compound  space group  case  theory  result
YAsO4  I41/a  on the lattice of ScAsO4  LDA  lowest Γ-point phonon frequency excluding acoustic modes (imaginary reported as negative) 156.6 cm-1
B8 BaO  -  -  rigid-ion Morse (force field)  volume 20.9 Å³/atom
BaLa2Se3  P-3m1  -  PBEsol+SOC  mean density of states in a window of roughly ±0.2 eV centred on E$_{F}$ 0.458 states/eV per atom
BaGa$_{6}$  P4/mmm, no. 123  -  r2SCAN  mean density of states in a window of roughly ±0.2 eV centred on E$_{F}$ 0.382 states/eV per atom